R-3m Bi3Se4(0001) on I-42d AgGaTe2(101) / r2SCAN+rVV10 / shortest film–substrate distance: 2.82 Å / interface dipole potential step ΔV: -0.0941 eV
cubic ZnGa2O4(100) with a delafossite PtCoO2(01-12) overlayer, coincidence cell 2 / r2SCAN+rVV10 / shortest film–substrate distance: 1.89 Å / interface dipole potential step ΔV: 0.251 eV
monoclinic InGa3N4(010) [wurtzite (11-20)] with a cubic SrPd2(100) overlayer / r2SCAN+rVV10 / shortest film–substrate distance: 2.11 Å / interface dipole potential step ΔV: -0.839 eV
tetragonal InGaAs2(100) [zincblende (110)] with a marcasite-type CuSe2(010) overlayer / r2SCAN+rVV10 / shortest film–substrate distance: 2.43 Å / interface dipole potential step ΔV: 0.655 eV
Pmmn Ag3Sn(100) on R-3m Sr3P2O8(0001) / r2SCAN+rVV10 / shortest film–substrate distance: 2.32 Å / interface dipole potential step ΔV: 1.64 eV
Cmcm YGe(001) on P63mc ZnO(10-10) / r2SCAN+rVV10 / shortest film–substrate distance: 2.18 Å / interface dipole potential step ΔV: -1.26 eV
Fm-3m Ag(111) on P-3m1 CaMg2As2(0001), fit 2 / r2SCAN+rVV10 / shortest film–substrate distance: 2.70 Å / interface dipole potential step ΔV: 1.35 eV
cubic GeTe(110) with a cubic Laves phase YPt2(110) overlayer / r2SCAN+rVV10 / shortest film–substrate distance: 2.44 Å / interface dipole potential step ΔV: -1.74 eV
cubic LaRu2(111) with a bcc Na(110) overlayer / r2SCAN+rVV10 / shortest film–substrate distance: 2.99 Å
P-4m2 Ga2AsP(112) [zincblende (110)] on R3c BiAlO3(11-20) / r2SCAN+rVV10 / shortest film–substrate distance: 1.89 Å / interface dipole potential step ΔV: -0.0365 eV
cubic BaZrO3(110) with a bcc V(110) overlayer, coincidence cell 2 / r2SCAN+rVV10 / shortest film–substrate distance: 1.93 Å / interface dipole potential step ΔV: 2.24 eV
monoclinic SrGeO3(10-1) with an α-Al(111) overlayer / r2SCAN+rVV10 / shortest film–substrate distance: 1.82 Å / interface dipole potential step ΔV: 0.846 eV
orthorhombic Ag2SO4(011) with a hexagonal Zr5Ge3(10-10) overlayer / r2SCAN+rVV10 / shortest film–substrate distance: 2.19 Å / interface dipole potential step ΔV: -0.520 eV
2H-AgAlO2(10-10) with a Mn5Si3-type Y5Si3(10-10) overlayer / r2SCAN+rVV10 / shortest film–substrate distance: 2.09 Å / interface dipole potential step ΔV: -1.31 eV
hexagonal MoSe2(0001) with a fluorite-type NiSi2(111) overlayer / r2SCAN+rVV10 / shortest film–substrate distance: 3.15 Å / interface dipole potential step ΔV: 0.125 eV
tetragonal Ba4As2O(001) with a cubic AuZn(100) overlayer / r2SCAN+rVV10 / shortest film–substrate distance: 2.56 Å / interface dipole potential step ΔV: 2.04 eV
tetragonal CdZnTe2(001) [zincblende (100)] with a tetragonal FePt(001) overlayer / r2SCAN+rVV10 / shortest film–substrate distance: 2.49 Å / interface dipole potential step ΔV: -0.586 eV
Pm-3m VTc(110) on Fd-3m Ca2Nb2O7(110) / r2SCAN+rVV10 / shortest film–substrate distance: 1.83 Å / interface dipole potential step ΔV: 1.07 eV
Cmcm TiSi2(001) on P63/mmc MoS2(0001) / r2SCAN+rVV10 / shortest film–substrate distance: 2.56 Å / interface dipole potential step ΔV: -0.153 eV
P-3m1 HfTe2(0001) on R-3c LaAlO3(0001) / r2SCAN+rVV10 / shortest film–substrate distance: 3.04 Å / interface dipole potential step ΔV: 0.122 eV
orthorhombic VB(010) with a cubic NiMnSb(100) overlayer / r2SCAN+rVV10 / shortest film–substrate distance: 2.07 Å / contact potential difference (CPD): -0.0391 eV
I4/mmm Pt2Si(112) on R3m MoS2(0001) / r2SCAN+rVV10 / shortest film–substrate distance: 2.44 Å / interface dipole potential step ΔV: 0.424 eV
trigonal GaPO4(10-12) with a fcc Au(111) overlayer, coincidence cell 2 / r2SCAN+rVV10 / shortest film–substrate distance: 2.26 Å / interface dipole potential step ΔV: -0.557 eV
P-6m2 WN(0001) on P-3m1 CaMg2Sb2(0001), fit 2 / r2SCAN+rVV10 / shortest film–substrate distance: 2.75 Å / interface dipole potential step ΔV: 2.39 eV
tetragonal PbTiO3(100) with a hexagonal Be(10-11) overlayer / r2SCAN+rVV10 / shortest film–substrate distance: 1.56 Å / interface dipole potential step ΔV: 1.55 eV
cubic ZrO2(111) with a tetragonal CoPt(001) overlayer, coincidence cell 2 / r2SCAN+rVV10 / shortest film–substrate distance: 2.00 Å / interface dipole potential step ΔV: 0.308 eV
orthorhombic BaCl2(001) with a hexagonal YGa2(11-20) overlayer / r2SCAN+rVV10 / shortest film–substrate distance: 2.83 Å / interface dipole potential step ΔV: 1.35 eV
monoclinic SrSiO3(11-1) with a 1T-PtTe2(0001) overlayer, coincidence cell 3 / r2SCAN+rVV10 / shortest film–substrate distance: 2.45 Å / interface dipole potential step ΔV: 0.265 eV
Fm-3m Ag(111) on Pmn21 Ag3PSe4(010) / r2SCAN+rVV10 / shortest film–substrate distance: 2.69 Å / interface dipole potential step ΔV: -0.391 eV
γ-AgI(110) with a tetragonal MoO2(100) overlayer / r2SCAN+rVV10 / shortest film–substrate distance: 3.15 Å / interface dipole potential step ΔV: 0.473 eV
cubic Si(111) with a rhombohedral Ga2O3(0001) overlayer / r2SCAN+rVV10 / shortest film–substrate distance: 1.73 Å
Pnnm CuSe2(001) on Pbcn MgTe2O5(010), fit 3 / r2SCAN+rVV10 / shortest film–substrate distance: 2.06 Å / interface dipole potential step ΔV: 0.0377 eV